orthorhombic Co3Pd2Ni in #74 by DFT (r2SCAN) → cell volume per atom 12.4 Å³ per atom
MoRh2Ga in I4/mmm by DFT (PBEsol) → cell volume per atom 14.0 Å³ per atom
tetragonal CdTaNO2 in #99 by SCAN → cell volume per atom 13.2 Å³ per atom
rhombohedral In4NSb3 in #160, at 3 GPa by DFT (r2SCAN) → cell volume per atom 28.4 Å³ per atom
triclinic C7H7IN2O in #2, at 2 GPa by r²SCAN+D3(BJ) → cell volume per atom 10.0 Å³ per atom
orthorhombic NiIr2Cu3 in #47 by DFT (PBEsol) → cell volume per atom 12.2 Å³ per atom
rhombohedral Li2ReSe3 in #167 by N12 → cell volume per atom 16.4 Å³ per atom
rhombohedral Pb2Ge5SeTe6 in #160 by DFT (PBEsol) → cell volume per atom 27.4 Å³ per atom
orthorhombic Hf3Ta4TiSi4 in #38, -1% biaxial strain in the (001) plane by DFT (r2SCAN) → cell volume per atom 16.5 Å³ per atom
monoclinic calcium selenite (CaSeO3) in #14, -1.5% biaxial strain in the (010) plane by MACE-MPA-0 (machine-learned potential) → cell volume per atom 14.7 Å³ per atom
TiMo in C2/m by HSEsol → cell volume per atom 15.4 Å³ per atom
tetragonal ordered GaAs0.4Sb0.6 in #119, +1.6% uniaxial strain along [110] by GAM → cell volume per atom 29.0 Å³ per atom
orthorhombic Ta4Co3Ni in #38 by hybrid DFT (HSE06) → cell volume per atom 14.0 Å³ per atom
monoclinic Cs2NiRhS4 in #13 by DFT (r2SCAN) → cell volume per atom 22.3 Å³ per atom
HfTa3Nb4 in I41/amd by DFT (PBEsol) → cell volume per atom 17.9 Å³ per atom
monoclinic ZnNb2Se6 in #12 by rVV10 → cell volume per atom 23.6 Å³ per atom
trigonal RbAg2TlSe2 in #164 by TPSSh → cell volume per atom 28.0 Å³ per atom
WCu5 in Amm2 by DFT (r2SCAN) → cell volume per atom 12.4 Å³ per atom
hexagonal YAuO2 in #194, -1.5% uniaxial strain along [11-20] by DFT (PBEsol) → cell volume per atom 16.0 Å³ per atom
tetragonal PSO in #139 by DFT (r2SCAN) → cell volume per atom 13.5 Å³ per atom
monoclinic MnFe4 in #12, +2.4% biaxial strain in the (001) plane by MEAM (force field) → cell volume per atom 12.2 Å³ per atom
monoclinic AgSn2Se3 in #12, Immm order by MACE-MPA-0 (machine-learned potential) → cell volume per atom 24.9 Å³ per atom
Ca2PbCl6 in P-31m by PBEsol+D3(BJ) → cell volume per atom 26.6 Å³ per atom
Al6BAs7 in R3m by DFT (PBEsol) → cell volume per atom 21.6 Å³ per atom